compound  space group  case  method  CBM depth below vacuum [eV]
hexagonal Zr$_{2}$N$_{2}$Se  P6$_{3}$/mmc, No. 194  (10$\bar{1}$1)-oriented surface, 9.2 Å thick film  r²SCAN  4.46